{"formula": "Al4GaIn3P8", "sg": "P3m1", "case": "Ge-for-Al substitution (Ge_{Al}) (site 2 of 4), 1 in 12", "xc": "r²SCAN+D3(BJ)", "remark": "doubtful", "theoretical max. energy gap near E_F [eV]": 0.593}
{"formula": "Cu2InBSe4", "sg": "I-4", "case": "Br substituting for Se, 1 in 20", "xc": "HSE06 hybrid DFT", "remark": "doubtful: a hybrid seldom loses a moment, so this one has probably kept a false state from its start", "theoretical max. energy gap near E_F [eV]": 1.613, "theoretical E_LUMO − E_HOMO [eV]": 0.000, "total spin magnetic moment of the cell [μ_B]": 0.000, "maximum local spin moment [μ_B]": 0.000}
{"formula": "alpha-SrGeP2O8", "xc": "HSE06 hybrid DFT", "theoretical max. energy gap near E_F [eV]": 6.516, "theoretical E_LUMO − E_HOMO [eV]": 6.516}
{"formula": "LuSr5O12", "sg": "Pm", "case": "far pair", "xc": "HSE06 hybrid DFT", "theoretical max. energy gap near E_F [eV]": 4.284, "theoretical E_LUMO − E_HOMO [eV]": 4.284}